Simulation summary

DFT-r2SCAN run on boron on Si sites in the tetragonal WSi2(110) / Ti-terminated TiN(111) coincidence interface, Γ = 1/0.71 atoms/nm², 4:9 interface supercell, twisted by 0.2°, TiN lattice strained 1.2% and 0.4% (remark: not checked against measurements; an idealized interface, with no sites tried inside the TiN; the conductor would break within itself first) finished: surface segregation energy of a substitutional solute from bulk WSi2 onto the WSi2 fracture surface (< 0 when bound) = -0.06 eV